* clean monoclinic HfO₂(001) slab, surface O atom (bonded to 2 Hf, and to B of the adsorbate; 0.2 Å above the adsorbate-free surface's top heavy atom) beside reacted B2H6 (split into BH2 (on Hf and O) and BH4 (on Hf)), coverage 0.95 per nm²: r²SCAN ΔSCF on r²SCAN+rVV10 geometries (remark: its lab check passed, but had no case like this; the surface is metastable, as it has a lower form; other products may be lower) O 1s core ionization energy (relative to the vacuum level of the surface with no adsorbate, calibrated using one experimental peak) 537.56 eV, XPS chemical shift of O 1s from the substrate component 1.51 eV, O 1s BE shift from the substrate line (initial-state part only) 0.73 eV, final-state (screening) contribution to the O 1s binding energy shift from the substrate line 0.78 eV
* fluorinated anatase TiO₂(001) with 4.7 terminal F/nm², after 2:1 F-for-O substitution at 3.1 O/nm², 1.28 nm² cell: r²SCAN+rVV10 (remark: a rebuilt layer, which a real surface needn't reach) mean net atomic charge (Bader) of added F with 2 Ti neighbours -0.72 e, mean F-Ti bond distance for added F coordinated to 2 Ti 1.982 angstrom
* H interstitial near where pseudomorphic In₀.₅Ga₀.₅P meets the (001) face of GaAs, 5.3 Å into the In0.5Ga0.5P from interface 1, bonded to 1 P at charge +1, bonded to 1 Ga at charge -1: DFT (r2SCAN) (remark: one site in one model; a metastable level in HSE06; its depth differs with its charge; the same calculation in HSE06 missed its lab check) trap energy E_T − E_V for the 0/-1 transition, with respect to the GaAs valence band 0.34 eV
* α-quartz SiO2 (space group P3221), Ge on Si's site next to Mg on Si's site, charge -1, spin 1/2, about C1 symmetry, nucleus: O with 1 Si at 1.61 Å and 1 Mg at 1.92 Å, 2.57 Å from the atom with the most spin: hybrid DFT (HSE06) (remark: HSE06, which gave the structure, may spread the hole too far) smallest-magnitude principal value of the ¹⁷O hyperfine tensor 17.7 MHz, principal component of A(¹⁷O) with the second-largest magnitude 18.6 MHz, ¹⁷O HFC principal value A_ii (greatest in magnitude) -166 MHz, core-polarisation term of the isotropic ¹⁷O HFCC 51.2 MHz
* h-BN (space group P63/mmc), C on B's site, net spin 1 μB at charge 0 and 0 μB at charge -1: hybrid DFT (HSE06) (remark: such barriers missed their lab check, and real ones can be far lower) classical electron capture barrier at charge 0 from the configuration coordinate diagram 0.10 eV, Marcus barrier height for electron trapping at the defect with charge 0 0.11 eV
* non-crystalline In–Ga–Zn oxide with [In]:[Ga]:[Zn] = 5:1:6, O atom (bonded to 2 In and 1 Zn; to 3 In and 1 Zn without the defect; 2.89 Å from the defect) at an O vacancy holding one H (charge -1; as H on metal; the missing O was bonded to 1 In and 2 Zn; nearest metals Zn at 1.9 Å, Zn at 2.0 Å, In at 2.4 Å, In at 2.7 Å and Zn at 2.8 Å): HSE06 on r²SCAN geometries (remark: such values missed their lab check; a learned potential made the glass; metals trap two of the electrons, and in HSE06 such forms are almost never as stable as charge +1) ¹⁷O quadrupolar coupling constant C_Q 2.24 MHz
* Y/Cl co-substituted polar orthorhombic ZrO₂, Y at 6.25% of the cation sublattice and Cl at 3.12% of the anion sublattice, stress-free, one quasi-random Zr30Y2O62Cl2 cell, single domain, axis 1 the long one and 3 along the polarization as counted from fluorite: hybrid DFT (HSE06) (remark: not checked against measurements) d33 piezoelectric coefficient -3.1 pm/V, d31 piezoelectric coefficient -5.3 pm/V, d32 piezoelectric coefficient -3.2 pm/V, d15 piezoelectric coefficient -5.0 pm/V, d24 piezoelectric coefficient 6.9 pm/V, piezoelectric strain coefficient d33,f of a laterally clamped film, along c -5.29 pm/V
* acid dissociation [Ge(H₂PO₄)₂(OH)₂(H₂O)] ⇌ [Ge(H₂PO₄)₂(OH)₃]⁻ + H⁺ in water, ligand, in any protonation state: phosphate: LC-ωPBE-D3(BJ)/SMD//B3LYP-D4 with no outer waters and a literature proton hydration energy (remark: the same calculation in ωB97M-V/SMD missed its lab check; the method's mean absolute error on like measurements is 4.1 log units) pK_a at 25 °C -2.0
* MgO (magnesia) (space group Fm3̄m), Li_Mg-Li_Mg pair, charge -1, spin 1/2, about C2v symmetry, nucleus: Mg with 6 O at 2.09 to 2.17 Å, 4.59 Å from the atom with the most spin, mean of 2 alike: hybrid DFT (HSE06) (remark: HSE06, which gave the structure, may spread the hole too far; the isotropic part lacks core polarization) ²⁵Mg Fermi contact term a_iso 0.57 MHz, anisotropic ²⁵Mg hyperfine coupling constant b (A∥ = a + 2b) -0.13 MHz
* gas-phase dissociative electron attachment e⁻ + PH(NEtMe)2 → PH(NEtMe) + NEtMe⁻: r²SCAN-D4//ωB97X-D3(BJ) (remark: not checked against measurements) E_th (thermochemical, 0 K) 1.99 eV
* transfer of one hydrogen atom from CHCCHCC* to the surface, leaving CCCHCC*, on I-modified CoAl(110) (Al/Co-terminated, 3.3 preadsorbed I/nm²), 0.91 nm² cell: harmonic transition-state theory on r²SCAN+rVV10//rev-vdW-DF2 (remark: the same calculation in rev-vdW-DF2 missed its lab check on clean surfaces' barriers; the barrier may be too high, as the path starts above the reactants' lowest state; the slab's lower magnetic state isn't used) log10 of the forward rate constant in s⁻¹ at 200 °C 0.6, log10 of the forward rate constant in s⁻¹ at 300 °C 2.9, log10 of the forward rate constant in s⁻¹ at 400 °C 4.5, common logarithm of the rate constant of the back reaction in s⁻¹ per site, at 300 °C and unit coverages 2.9
* Ni_Sc substitution at the Σ5 (310)[001] STGB in Cu3Au-type Al₃Sc, 0.95 solute atoms per nm²: LAK + Landauer transport (remark: the same calculation in r2SCAN missed its lab check on pure metals' clean boundaries; may not be converged) ΔRA relative to the clean boundary 0.3 fΩ m², resistance–area product (RA) 2.11 fΩ m², 1 − T̄ (T̄ = mean electron transmission probability) 54.9 %, Landauer conductance per unit cross-sectional area 0.2605 ×10¹⁵ S/m²
* O adsorbed at 14.4 per nm² on Cl-terminated Ge(111) (one Cl on each top Ge), removal of one surface atom as GeCl2(g), 1.25 nm² cell: RPBE//r²SCAN+rVV10 (remark: not checked against measurements; a rebuilt layer, which a real surface needn't reach; an upper bound) ΔE_rem (minimum over sites found, any ligands supplied by the surface) 0.43 eV
* clean (110) surface of molybdenum, N atom (bonded to 2 C and Mo, and to Mo of the surface; one of 3 alike) of intact adsorbed Mo(NMe2)4, coverage 0.89 per nm²: r²SCAN ΔSCF on r²SCAN+rVV10 geometries (remark: not checked against measurements; partly dissociated, with a bond stretched by over 18%) core-level N 1s binding-energy shift (relative to N bonded to 2 C and Mo in gaseous Mo(NMe2)4, after adding the adsorbate-free surface's work function) 0.03 eV, initial-state part of the N 1s shift (relative to N bonded to 2 C and Mo in gaseous Mo(NMe2)4, after adding the adsorbate-free surface's work function) 2.16 eV, final-state (screening) part of the N 1s shift (relative to N bonded to 2 C and Mo in gaseous Mo(NMe2)4, after adding the adsorbate-free surface's work function) -2.13 eV
* originally bare rutile-type GeO₂(110) slab with 3.7 O nm⁻² removed and 2 Br added in place of each, reaction O(surface) + Br2(g) → 2 Br(surface) + 1/2 O2(g), 1.07 nm² cell: rev-vdW-DF2//r²SCAN+rVV10 (remark: not checked against measurements; a rebuilt layer, which a real surface needn't reach; sensitive to the slab's thickness; this coverage is unstable against its neighbours, or a lower structure was missed) coverage-averaged reaction energy, 0 → this coverage 0.90 eV
* clean monoclinic ZrO₂(1̄11) slab, O atom (bonded to C; one of 3 alike) of intact adsorbed dicobalt hexacarbonyl tert-butylacetylene, coverage 0.75 per nm²: r²SCAN ΔSCF on r²SCAN+rVV10 geometries (remark: not checked against measurements; at best metastable, as a reacted form is lower; less sure, as electrons probably drifted into a level that the hole pulls down) core-level O 1s binding-energy shift (relative to O bonded to C in gaseous CCTBA) -1.40 eV, final-state (screening) part of the O 1s shift (relative to O bonded to C in gaseous CCTBA) -1.12 eV